Calculated properties

amorphous WO3 with 4.1 OH per nm² (a model of tungsten's native oxide), reaction O-H* + Ru(EtCp)(NC4H4) → O-Ru(EtCp)* + pyrrole (Ru(EtCp)(NC4H4) = (ethylcyclopentadienyl)(pyrrolyl)ruthenium), 1.46 nm² cell, gas at 10 Pa; transition-state theory on optB88-vdW//r2SCAN+rVV10 (remark: r2SCAN+rVV10 missed its lab check on sticking probabilities; one patch of a glass that a learned potential made); Arrhenius activation energy of the reaction from the adsorbed state at 250 °C: 0.42 eV; common logarithm of the forward reaction rate coefficient (per second, from the adsorbed state) at 250 °C: 9.1; common logarithm of the rate coefficient for the reverse process (per second) at 250 °C: 10.9; log10 of the reactive sticking coefficient at 250 °C: 0.0
elementary step *SiH → *H + *Si on Ir(211); harmonic transition-state theory on optB88-vdW//rev-vdW-DF2 (remark: the same calculation in rev-vdW-DF2 missed its lab check on barriers); log₁₀ of the forward rate constant k_f (s⁻¹) at 200 °C: 10.4; log₁₀ of the forward rate constant k_f (s⁻¹) at 300 °C: 10.9; log₁₀ of the forward rate constant k_f (s⁻¹) at 400 °C: 11.2; log10 k_b (s⁻¹ per site, unit coverages) at 300 °C: 7.8
beta-Si3N4 [P63/m, #176], Se_{N}, most favourable atomic arrangement for each defect charge; r2SCAN (remark: not checked against measurements); defect relaxation volume in charge state +1 at E_F = E_VBM: 11.7 Å^3; Ω_rel for q = +1 with E_F at the conduction-band minimum: 14.0 Å^3; sensitivity of the defect formation energy to biaxial tensile strain in the (001) plane, charge state +1, electron chemical potential at the VBM: -275 meV/%; minimum ∂E_form/∂ε over orientations, uniaxial tension along [100] with lateral relaxation, charge state +1, Fermi level at E_v: -199 meV/%; formation energy change per unit tensile strain under [100] uniaxial stress, highest value over orientations, q = +1, E_F at the valence band maximum: 11 meV/%
Mo(110) surface with a 1/2 ML (2×1) oxygen overlayer in threefold sites, surface Mo atom (bonded to O and 10 Mo, and to F of the adsorbate; 1.1 Å below the adsorbate-free surface's top heavy atom) beside intact adsorbed HF, at a coverage of 0.89/nm²; PBEsol ΔSCF on r2SCAN+rVV10 geometries (remark: its lab check passed, but had no case like this; at best metastable, as a reacted form is lower); binding energy E_b of the molybdenum 3d5/2 level with respect to the Fermi energy after calibration to one experimental line: 228.04 eV; molybdenum 3d5/2 core-electron binding energy shift (ΔCEBE) from the same level in the substrate: 0.14 eV
Si(111) with one H bonded to every outermost Si atom, etch step (*Si)GeH2F + HF(g) → *SiH + GeH2F2(g) (HF breaking the last Ge-Si back bond), in-plane supercell area: 1.15 nm2; transition-state theory on RPBE//r2SCAN+rVV10 (remark: r2SCAN+rVV10 missed its lab check on barriers); log10 of the rate of passing over the activation barrier in s⁻¹ per available site, gas reactant at 1 Torr, 25 °C: -25.1; log10 of the rate of passing over the activation barrier in s⁻¹ per available site, gas reactant at 1 Torr, 250 °C: -13.2; log10 of the rate of passing over the activation barrier in s⁻¹ per available site, gas reactant at 1 Torr, 600 °C: -6.8; common logarithm of the elementary-step rate constant in s⁻¹ at 25 °C, referenced to the adsorbed state: -17.7
C1 Si1 [P63mc, #186], polytype 4H, unconfined compression, loading axis [2-1-10]; r2SCAN; compressive true stress σ_true at 0.8% compressive strain: 4.11 GPa; compressive true stress σ_true at 2% compressive strain: 10.6 GPa; compressive true stress σ_true at 4% compressive strain: 22.2 GPa; compressive true stress σ_true at 6% compressive strain: 35.2 GPa; compressive true stress σ_true at 8% compressive strain: 49.5 GPa; compressive true stress σ_true at 10% compressive strain: 65.6 GPa
BCl3 on partially silylated alpha-cristobalite SiO2(101) with 2.4 OSiMe3 and 2.4 OH per nm², intact molecule, surface coverage 0.61 nm^-2; r2SCAN+rVV10 (remark: not checked against measurements; distant slab atoms move, so it may depend on the cell's size; one of several forms of this termination; at best metastable, as a reacted form is lower in r2SCAN+rVV10); adsorption energy (negative if bound): -0.53 eV
a-InGaZnO (In:Ga:Zn = 1:1:4), O atom (bonded to 1 In, 1 Ga and 1 Zn; 3.32 Å from the defect) at interstitial H (charge -1; as H on metal; nearest metals Ga at 1.6 Å, Zn at 2.6 Å, Zn at 2.9 Å, Zn at 3.0 Å and Zn at 3.0 Å); r2SCAN (remark: such values missed their lab check; a learned potential made the glass; usually not the lowest form at this charge); C_Q (e²qQ/h) of ¹⁷O: 5.30 MHz; quadrupole asymmetry parameter η: 0.42